RPBE run on Re diffusion along the coincidence interface of Mo(110) with Ti-terminated TiN(111), matched at 14:13 surface cells, rotated by 0.8°, TiN strained by 0.2% and -2.7% (remark: the same calculation in r2SCAN missed its lab check; an idealized interface) finished: Em(Re_Mo–V_Mo) along [-111] = 1.33 eV, Em(Re_Mo–V_Mo) along [1-12] = 1.33 eV